Simulation summary

Formula, Symmetry, experiment, Functional, Remark, Result
Al(100)/Ti2N(111), -, -, r²SCAN+rVV10, -, ideal work of separation (W_sep) 3.44 J/m²; shortest interatomic distance across the interface 1.99 Å; ΔΦ (film relative to the substrate) -0.0108 eV
R-3m RbSmO2(10-14) on R-3c Al2O3(11-23), -, -, r²SCAN+rVV10 with HSE06 band edges, 4f levels left out, valence band offset of the film with respect to the substrate 0.534 eV; conduction band offset of the film with respect to the substrate -2.78 eV
Ba2Nb5O9(001) on MgO(100), -, -, r²SCAN+rVV10 with HSE06 band edges, this method failed a lab check: a barrier's change between two metals on one substrate, Schottky barrier height for electrons 3.32 eV; Schottky barrier height for holes 3.37 eV
Si3Ge(112) [diamond structure (110)]/YPtSb(110), -, -, r²SCAN+rVV10, -, ideal work of separation (W_sep) 1.85 J/m²; shortest interatomic distance across the interface 2.41 Å; interfacial dipole 1.12 eV
In contact to GaP(001), -, "In on GaP: Schottky barrier for holes 1.04 eV ((110) face, laterally homogeneous, image-force corrected, I/V)", r²SCAN with HSE06 band edges, this method failed a lab check: a barrier's change between two contacts on one III–V crystal; this method failed a lab check: a barrier's change between two nitrides or other such compounds on Si or Ge, Schottky barrier height for electrons 1.48 eV; Schottky barrier height for holes 0.755 eV
HfC(100)/AgInO2(01-12), -, -, r²SCAN+rVV10, -, shortest interatomic distance across the interface 2.11 Å; interfacial dipole -0.464 eV
"Fm-3m Pt(100) on P42/nmc ZrO2(001), fit 2", -, -, r²SCAN+rVV10 with HSE06 band edges, this method failed a lab check: a barrier's change between two metals on one substrate, Schottky barrier height for electrons 2.03 eV; Schottky barrier height for holes 3.66 eV
junction between In0.125Ga0.875As0.6875P0.3125 and Ga0.25Al0.75As (substrate: In0.125Al0.875As(110)), -, -, HSE06 + spin-orbit coupling, -, conduction band offset of the second layer with respect to the first layer 0.404 eV; valence band offset of the first layer with respect to the second layer 0.318 eV; calculated bandgap of the first layer 1.22 eV; calculated bandgap of the second layer 1.94 eV
"Sb2S3(101) deposited on cubic PbTiO3(100), lattice match 2", -, -, r²SCAN+rVV10 with HSE06 band edges, -, valence band offset of the film with respect to the substrate 1.39 eV; conduction band offset of the film with respect to the substrate 0.468 eV
Ir(110)/TiTc(110), -, -, r²SCAN+rVV10, -, ideal work of separation (W_sep) 5.63 J/m²; shortest interatomic distance across the interface 2.48 Å; ΔΦ (film relative to the substrate) 0.539 eV
Mg2ZnO3, P-3m1, -, G₀W₀@r²SCAN (with r²SCAN's spin-orbit coupling added), -, "calculated min. direct gap (G0W0, incl. SOC) 6.05 eV; calculated difference between the direct and fundamental band gaps (G0W0+SOC) 0.12 eV"
Sb(0001)/Y2SiO5(001) interface, -, -, r²SCAN+rVV10, -, equilibrium interface separation deq 2.37 Å
CaS(100) deposited on Gd3BiO3(100), -, -, r²SCAN+rVV10 with HSE06 band edges, 4f levels left out, valence band offset of the film with respect to the substrate -3.25 eV; conduction band offset of the film with respect to the substrate -0.476 eV
Mo(110)/SrO(001) interface, -, -, r²SCAN+rVV10 with HSE06 band edges, -, Schottky barrier height for electrons 1.29 eV
CuTe(001)/GaGeTe(0001), -, -, r²SCAN+rVV10, this method failed a lab check: work of separation, ideal work of separation (W_sep) 0.240 J/m²
LaOCl/WTe2 vdW heterojunction, -, -, HSE06 with r²SCAN's spin-orbit shift, -, calculated bandgap of the bottom layer 1.14 eV; calculated bandgap of the top layer 5.90 eV
Pd(111)/tetragonal zirconia-structured ZrO2(101) interface, -, -, r²SCAN+rVV10 with HSE06 band edges, -, Schottky barrier height for electrons 2.50 eV
P63/mmc V2AlC(0001) on P63/mmc WSe2(0001), -, -, r²SCAN+rVV10, -, shortest interatomic distance across the interface 2.43 Å; interfacial dipole 0.733 eV
Ac(100)/ZnGa2Se4(100), -, -, r²SCAN+rVV10, -, shortest interatomic distance across the interface 2.98 Å; interfacial dipole -2.13 eV
Pm-3m TmIn3(110) on F-43m GaAs(110), -, -, r²SCAN+rVV10, -, shortest interatomic distance across the interface 2.69 Å; interfacial dipole -0.996 eV
C2/m CuAl(001) on I-42d CuAlTe2(001), -, -, r²SCAN+rVV10, -, shortest interatomic distance across the interface 2.33 Å; interfacial dipole -1.08 eV
SrIn2O4(001)/AgScO2(01-12), -, -, r²SCAN+rVV10, -, ideal work of separation (W_sep) 1.23 J/m²; shortest interatomic distance across the interface 2.06 Å; interfacial dipole -0.0696 eV
Pnma LaCrO3(100) on F-43m ZnSe(110), -, -, r²SCAN+rVV10, -, ideal work of separation (W_sep) 1.25 J/m²; shortest interatomic distance across the interface 1.98 Å; interfacial dipole -1.50 eV
monolayer MoSi2N4 supported on NiAl(110), -, -, r²SCAN+rVV10 with HSE06 band edges, "this method failed a lab check: a barrier's change between two contacts, against spectra", Schottky barrier height for electrons 1.02 eV; Schottky barrier height for holes 1.36 eV
spinel ZnGa2O4, Fd-3m, -, r²SCAN, -, volume per atom 10.3 Å³/atom
Co3Zr on amorphous ZrO2, -, -, r²SCAN with HSE06 band edges, a learned potential made the glass; doubtful, Schottky barrier height for holes 3.90 eV
P63/mmc C(0001) on R-3c Ti2O3(0001), -, -, r²SCAN+rVV10, -, ideal work of separation (W_sep) 1.11 J/m²; shortest interatomic distance across the interface 2.24 Å; ΔΦ (film relative to the substrate) 0.769 eV
GaP(110)/Rb2S5(001), -, -, r²SCAN+rVV10, -, ideal work of separation (W_sep) 0.355 J/m²; shortest interatomic distance across the interface 2.43 Å; interfacial dipole 1.40 eV
ZrS3(001)/WO3(001), -, -, r²SCAN+rVV10, -, ideal work of separation (W_sep) 0.156 J/m²; shortest interatomic distance across the interface 3.05 Å; interfacial dipole -0.256 eV
a-Al0.6Sc0.4O1.5/GaN stack, -, -, dielectric-dependent PBE0, a learned potential made the glass, calculated gate dielectric bandgap 6.52 eV
Ni(111)/LiNbO3(11−20) interface, -, -, r²SCAN+rVV10, this method failed a lab check: a work of adhesion's change between two substrates, separation work 1.34 J/m²; Wad (capped at 2γ_metal) 1.34 J/m²; contact angle θ 117 degrees
Hf3Ni/a-ZrO2 gate stack, -, -, r²SCAN, a learned potential made the glass, work function of the separated electrode 3.62 eV; work of separation with slabs frozen at the interface geometry 4.11 J/m²